Compound  Space group  Case  Functional  Bader charge on Na [e]  Local magnetic moment on Na [μ_B]  Defect relaxation volume [Å3]  Minimum Na-Ti distance [Å]  Minimum Na-Si distance [Å]  Minimum Na-C distance [Å]
Ti3SiC2  P6_3/mmc  added Na atom, having replaced one Si by kick-out, that Si pushed off its site  r2SCAN  0.69  0.08  17.1  2.77  2.97  3.55